When C2H8Cl2N4Te2Zn (P-1) is calculated with TM (remark: doubtful: it includes the strain energy of another functional's geometry), the heat of formation is -0.28 eV/atom.
As measured, TiNi3 (DO24, P63/mmc) has a formation enthalpy of -140 kJ/mol. We ran OFR2 on TiNi₃ (#194) (remark: doubtful: it includes the strain energy of another functional's geometry) and found that its heat of formation is -0.48 eV/atom.
When Sc₆RuS₂ (#189) is calculated with PBEsol, the heat of formation is -0.93 eV/atom.
When V₃IrRh (#63) is calculated with PET-OMat-S (machine-learned potential), the heat of formation is -0.29 eV/atom.
We ran HSE06 on SnSiP2 (I-42d) and found that its heat of formation is 0.07 eV/atom.
We ran r²SCAN+rVV10 on Ni₃CuAl₂ (#156) (remark: doubtful: it includes the strain energy of another functional's geometry) and found that its heat of formation is -0.17 eV/atom.
We ran PET-OMat-S (machine-learned potential) on Ti₃Co₂PdSi₃ (#8) and found that its heat of formation is -0.41 eV/atom.
We ran PET-MAD-S 1.6 (machine-learned potential) on Ga₃BNAs₃ (#8) and found that its heat of formation is -0.13 eV/atom.
We ran r²SCAN on Ba₆Au₃Sb₂As (#12) (C2/m order) and found that its heat of formation is -1.12 eV/atom.
We ran r²SCAN on In₄Pd₂GaAl (#187) and found that its heat of formation is -0.22 eV/atom.
We ran PET-OMAD-S (machine-learned potential) on W2Mo2P5As3 (Cm) and found that its heat of formation is -0.38 eV/atom.
We ran PET-OMat-S (machine-learned potential) on tungsten diboride (#166) and found that its heat of formation is -0.32 eV/atom.